complex of one oxygen vacancy and 2 fluorine atoms near the m-HfO2(001)/a-SiO2 interface, 2.5 Å from interface 1 in m-HfO2 / HSE06 (remark: one site in one model; not checked against measurements) / E_bind(2 F) referenced to free atoms, positive for binding, q = +2 for both initial and final states 5.92 eV / E_bind(2 F) referenced to free atoms, positive for binding, q = +1 for both initial and final states 8.60 eV / E_bind(2 F) referenced to free atoms, positive for binding, q = 0 for both initial and final states 11.01 eV / binding energy (positive if bound) relative to 2 free F atoms (Fermi level at the VBM of monoclinic HfO2) 5.92 eV / binding energy (positive if bound) relative to 2 free F atoms (Fermi level at mid-gap of monoclinic HfO2) 9.64 eV / binding energy (positive if bound) relative to 2 free F atoms (Fermi level at the CBM of monoclinic HfO2) 10.23 eV